DFT results

According to GGA-PBEsol, a (010)-oriented surface of PtNiSi<sub>2</sub> in Pmc2<sub>1</sub> (17.6 Å thick film) (remark: doubtful: it includes the strain energy of another functional's geometry) has a surface energy of 2.46 J/m². At the RPBE level, the (100) surface of RuAl2 in I4/mmm (9.4 Å film) (remark: doubtful: it includes the strain energy of another functional's geometry) shows a surface energy of 2.47 J/m². According to rSCAN, a (110)-oriented surface of antifluorite Na<sub>2</sub>Te (10.2 Å thick film) (remark: doubtful: it includes the strain energy of another functional's geometry) has a surface energy of 0.31 J/m². At the GGA-PBE level, the (110) surface of RuIr in P4/mmm (5.7 Å film) shows a surface energy of 3.11 J/m². According to GGA-PBEsol, a (001)-oriented surface of Al<sub>4</sub>SiO<sub>8</sub> in C2/m (7.4 Å thick film) has a surface energy of 1.70 J/m². At the RPBE level, a (001)-oriented surface of CrB-type CaSi (5.8 Å thick film) (remark: doubtful: it includes the strain energy of another functional's geometry) shows a surface energy of 0.77 J/m². At the GGA-PBEsol level, a (110)-oriented surface of MnFeNi in I4mm (5.2 Å thick film) shows a surface energy of 2.97 J/m². According to LDA, a (001)-oriented surface of Y<sub>2</sub>Al<sub>3</sub>As<sub>2</sub> in C2/m (7.0 Å thick film) (remark: doubtful: it includes the strain energy of another functional's geometry) has a surface energy of 0.84 J/m². According to r²SCAN, the (110) surface of zinc-blende AlP in F-43m (13.6 Å film) (remark: doubtful: it includes the strain energy of another functional's geometry) has a surface energy of 1.05 J/m². At the EAM (force field) level, a (11-20)-oriented surface of FeNi in P-6m2 (5.0 Å thick film) shows a surface energy of 1.87 J/m². At the LDA level, the (100) surface of In2GaP3 in Imm2 (8.0 Å film) shows a surface energy of 0.81 J/m². According to GGA-PBEsol, a (100)-oriented surface of LaCu<sub>2</sub>Si<sub>2</sub> in I4/mmm (4.2 Å thick film) (remark: doubtful: it includes the strain energy of another functional's geometry) has a surface energy of 1.74 J/m². At the MACE-MPA-0 (machine-learned potential) level, a (001)-oriented surface of ordered Ge<sub>0.5</sub>Si<sub>0.5</sub>O<sub>2</sub> in P2<sub>1</sub>/c (9.4 Å thick film) shows a surface energy of 1.53 J/m². At the r²SCAN level, the (001) surface of PtCo2Si6 in Immm (5.8 Å film) shows a surface energy of 1.89 J/m². According to LDA, the (11-20) surface of MgZn3O4 in P3m1 (4.8 Å film) has a surface energy of 1.38 J/m². According to LDA, a (001)-oriented surface of NaCl (5.6 Å thick film) (remark: doubtful: it includes the strain energy of another functional's geometry) has a surface energy of 0.24 J/m². Measurements on it find a surface energy of 0.3 J/m² ((001) face, extrapolated to 0 K, cleavage or contact angle). At the GGA-PBE level, the (100) surface of PdNi5 in C2/m (18.6 Å film) shows a surface energy of 2.00 J/m². At the vdW-DF-cx level, a (11-20)-oriented surface of PbSnSSe in R3m (6.3 Å thick film) (remark: doubtful: it includes the strain energy of another functional's geometry) shows a surface energy of 0.61 J/m². At the GGA-PBEsol level, a (010)-oriented surface of ordered LiCl<sub>0.75</sub>Br<sub>0.25</sub> in C2/m (7.3 Å thick film) shows a surface energy of 0.32 J/m². At the GGA-PBEsol level, a (11-20)-oriented surface of ordered Mg<sub>0.25</sub>Cd<sub>0.75</sub>S<sub>0.5</sub>Te<sub>0.5</sub> in R3m (8.7 Å thick film) shows a surface energy of 0.28 J/m². At the GGA-PBEsol level, a (11-20)-oriented surface of ordered YGa<sub>0.5</sub>In<sub>0.5</sub>N<sub>2</sub> in R-3m (5.0 Å thick film) shows a surface energy of 2.00 J/m². According to LDA, a (11-20)-oriented surface of ordered Ga<sub>0.75</sub>Al<sub>0.25</sub>N in P3m1 (6.3 Å thick film) (remark: doubtful: it includes the strain energy of another functional's geometry) has a surface energy of 2.12 J/m². At the PET-MAD-S 1.6 (machine-learned potential) level, a (11-20)-oriented surface of wurtzite CdTe in P6<sub>3</sub>mc (11.7 Å thick film) shows a surface energy of 0.25 J/m². At the r²SCAN level, the (10-10) surface of MnFe2 in P-3m1 (6.8 Å film) (remark: doubtful: it includes the strain energy of another functional's geometry) shows a surface energy of 2.32 J/m². At the MEAM (force field) level, a (110)-oriented surface of B2 TiCo in Pm-3m (10.5 Å thick film) shows a surface energy of 2.80 J/m². At the PET-MAD-S 1.6 (machine-learned potential) level, a (100)-oriented surface of ordered TaAs<sub>0.5</sub>P<sub>0.5</sub> in Imm2 (10.1 Å thick film) shows a surface energy of 2.54 J/m². At the GGA-PBE level, a (100)-oriented surface of Zr<sub>4</sub>CoAu in I422 (6.7 Å thick film) shows a surface energy of 1.66 J/m². At the PET-OMat-S (machine-learned potential) level, a (10-10)-oriented surface of RbFeMo<sub>2</sub>O<sub>8</sub> in P-3m1 (9.7 Å thick film) shows a surface energy of 1.77 J/m². At the MEAM (force field) level, a (100)-oriented surface of Co<sub>3</sub>Pd in Imm2 (3.9 Å thick film) shows a surface energy of 2.15 J/m². At the PET-MAD-S 1.6 (machine-learned potential) level, the (100) surface of Ga5PAs2Sb2 in Imm2 (6.3 Å film) shows a surface energy of 0.65 J/m². According to GGA-PBEsol, a (110)-oriented surface of ZnO in F-43m (9.7 Å thick film) has a surface energy of 1.04 J/m². At the r²SCAN level, a (11-20)-oriented surface of ZrTiInN in P-6m2 (4.8 Å thick film) (remark: doubtful: it includes the strain energy of another functional's geometry) shows a surface energy of 1.69 J/m².